Formula, Case, Method, Remark, Result
Mo((CH3)3CN)2(N(CH3)2)2 adsorbed on Mo(321), -, rev-vdW-DF2, "some starts fell apart, so it may be short-lived", "d_min(Mo_ads-Mo_surf) 2.53 Å; shortest N–Mo bond length between adsorbate and surface 2.04 Å; max. C-C bond length (adsorbate) 1.54 Å; r_max(Mo–N), adsorbate-internal bonds 2.25 Å; r_max(C–N), adsorbate-internal bonds 1.51 Å"
"initially bare Ge(100), with buckled dimers (p(2×2)), after adsorbing 4.7 F per nm²", "reaction F(g) → F(surface), 1.28 nm² cell", HSE06//r2SCAN+rVV10, r2SCAN+rVV10 missed its lab check on metals, average reaction energy from zero to this coverage -4.43 eV
amorphous ternary oxide containing gallium and zinc in a mole ratio of 1 to 5, "O atom (neighbours Ga at 1.79 Å (which has 3 O), Zn at 1.93 Å (4 O), Zn at 2.04 Å (4 O); 2.87 Å from the defect) at an O vacancy (charge +1; the missing O was bonded to 1 Ga and 2 Zn; nearest metals Ga at 1.8 Å, Zn at 1.9 Å, Zn at 2.0 Å, Zn at 3.2 Å and Ga at 3.2 Å)", DFT-r2SCAN, not checked against measurements; a learned potential made the glass; this form is never the stable one in HSE06, isotropic component of the ¹⁷O hyperfine tensor -25.7 MHz; smallest-magnitude ¹⁷O A-tensor principal component -12.4 MHz; oxygen-17 principal hyperfine parameter A of intermediate magnitude -13.1 MHz; largest-magnitude principal value of the ¹⁷O hyperfine tensor -51.7 MHz
neutral As atom interacting with a neutral Br atom in vacuum, "lowest state found, referenced to the free atoms", scalar-relativistic PBE0, not checked against measurements, pair interaction energy at an interatomic distance of 2 Å -1.913 eV; pair interaction energy at an interatomic distance of 2.2 Å -2.777 eV